First-principles data

compound	space group	method	remark	heat of formation [eV per atom]
Pb2Si3Ge5	R3m	r²SCAN+rVV10	doubtful: it includes the strain energy of another functional's geometry	0.23
HfSnSiGeO8	I-4m2	PBE	doubtful: it includes the strain energy of another functional's geometry	-2.30
Ca2Hg2CS	P-6	PET-OMat-S (machine-learned potential)	-	-0.12
BaHfO6Ti2	P4/mmm, #123	rSCAN	doubtful: it includes the strain energy of another functional's geometry	-3.01
BiCeCl2Se2	P4mm, #99	PBE+D3(BJ)	-	-1.36
Al2NP	R3m, #160	LDA	-	-0.79
S5SbTa	I4mm, #107	SCAN	doubtful: it includes the strain energy of another functional's geometry	-0.20
TaNbCo6	P4/mmm	PET-OMat-S (machine-learned potential)	-	-0.20
C2SiTi	R3m, #160	PET-OMAD-S (machine-learned potential)	-	-0.07
CuH2KO2	Pm, #6	SevenNet-0 (machine-learned potential)	-	-0.94
Cs2AgCuO2	C2/m	MACE-MPA-0 (machine-learned potential)	-	-0.96
CCr2N3Ta2	C2/m, #12	MACE-MPA-0 (machine-learned potential)	-	-0.57